DFT results

Calculations on PdCuAu3 (Cm) with PBEsol yield a density of states within about 0.4 eV of the Fermi level of 0.337 states/eV per atom and an energy of mixing from PdCu4 and PdAu4 in the I4/m structure of -1.007 meV/atom.

Calculations on an antimony-on-arsenic substitution (Sb_As) in Sc4AsTe3 (Cmmm) (1 in 4) with optPBE-vdW yield a density of states within about 0.4 eV of the Fermi level of 0.664 states/eV per atom.

With TM, we obtain for a neutral silicon-on-vanadium antisite (Si_V) in V2CSi (P63/mmc) (32-atom cell) a density of states within about 0.4 eV of the Fermi level of 0.594 states/eV per atom.

With PBEsol, we obtain for a nickel-on-chromium substitution (Ni_Cr) in EuCr2As2 (Immm) (1 in 16) a density of states within about 0.4 eV of the Fermi level of 1.486 states/eV per atom, a spin polarisation near the Fermi level of -1.30 %, a net spin moment of the cell of 2.969 μB and a largest spin moment on one atom of 6.757 μB.

With HSE06+D3(BJ), we obtain for N substituting for Se (site 3 of 6) in NbWMoSe6 (Cm) (1 in 18) a density of states within about 0.4 eV of the Fermi level of 0.257 states/eV per atom.

Calculations on a neutral vacancy on the tantalum sublattice (V_Ta) (9-fold site) in Ta5B2P (Fmmm) (32-atom cell) with r²SCAN+SOC yield a density of states within about 0.4 eV of the Fermi level of 0.280 states/eV per atom.

Calculations on Sc6Sb2As3Te (C2/m) with PBEsol yield a density of states within about 0.4 eV of the Fermi level of 0.297 states/eV per atom.

Calculations on Ca3Pt8In (Cm) with HSEsol yield a density of states within about 0.4 eV of the Fermi level of 0.363 states/eV per atom.

Calculations on a platinum-on-indium substitution (Pt_In) in rock salt InAs (Fm-3m) (1 in 16) with HSE06 yield a density of states within about 0.4 eV of the Fermi level of 0.424 states/eV per atom.

With r2SCAN, we obtain for a nitrogen-on-oxygen substitution (N_O) (next to 4 Ga) in CuGa5O8 (F-43m) (1 in 16) a density of states within about 0.4 eV of the Fermi level of 0.161 states/eV per atom, a spin polarisation near the Fermi level of -89.14 %, a net spin moment of the cell of 1 μB and a largest spin moment on one atom of 0.420 μB.

With rVV10, we obtain for As2SO (P-1) a density of states within about 0.4 eV of the Fermi level of 0.175 states/eV per atom, a shear modulus (Hill average) of 10.17 GPa, a Young's modulus (Hill average) of 26.65 GPa, a highest zone-centre vibration of the computed cell of 530.9 cm⁻¹ and a Poisson's ratio (Hill average) of 0.310.

With LDA, we obtain for Ti4ZnN2 (Cmcm) a density of states within about 0.4 eV of the Fermi level of 0.484 states/eV per atom.

With SCAN, we obtain for a neutral Pt-on-Pd antisite in PtPdAl (Pnma) (24-atom cell) a density of states within about 0.4 eV of the Fermi level of 0.331 states/eV per atom.

Calculations on Ba3Zn11 (Immm) with PBEsol yield a density of states within about 0.4 eV of the Fermi level of 0.485 states/eV per atom, a shear modulus (Hill average) of 17.91 GPa, a Young's modulus (Hill average) of 47.56 GPa, a highest zone-centre vibration of the computed cell of 165.4 cm⁻¹, a Poisson's ratio (Hill average) of 0.328 and a longitudinal speed of sound in a polycrystal of 3.292 km/s.

Calculations on an indium-on-nickel substitution (In_Ni) in beta-NiMn (1 in 16) with r²SCAN+rVV10 yield a density of states within about 0.4 eV of the Fermi level of 0.489 states/eV per atom, a spin polarisation near the Fermi level of -36.31 % and a largest spin moment on one atom of 3.903 μB.

Calculations on Pb substituting for In in HfPd2In (P4/mmm) (under +1.6% of biaxial strain in the (001) plane (on the ordered crystal's own axes), 1 in 8) with r2SCAN yield a density of states within about 0.4 eV of the Fermi level of 0.467 states/eV per atom.